Computed values

CrHf₇N₁₆Sr₈ [#12] was studied in r²SCANh, where its net magnetization equals 0.06 Bohr magnetons per atom.
The (110) facet of Ga₂SiTe [#122] was studied in r²SCAN, where its surface formation energy equals 0.68 J/m².